| Formula | Symmetry | System | Functional | Remark | Isotropic ¹¹⁹Sn hyperfine coupling constant A_iso [MHz] | Anisotropic ¹¹⁹Sn hyperfine coupling constant b (A∥ = a + 2b) [MHz] |
|---|---|---|---|---|---|---|
| tetragonal rutile SnO2 | - | rhodium substituting for tin (Rh_Sn), charge 0, spin 1/2, about D2h symmetry, nucleus: Sn with 6 O at 2.06 to 2.07 Å, 3.7 Å from the atom with the most spin, mean of 4 alike | r2SCAN on HSE06 geometries | the isotropic part lacks core polarization | 11.2 | 0.35 |
| monoclinic HfO2 | P21/c | scandium substituting for hafnium paired with tin substituting for hafnium (Sc_Hf–Sn_Hf), charge 0, spin 1/2, about C1 symmetry, nucleus: Sn with 7 O at 2.03 to 2.42 Å, part of the defect, 5.83 Å from the atom with the most spin | PBEsol on HSE06 geometries | the isotropic part lacks core polarization | 11.4 | -0.13 |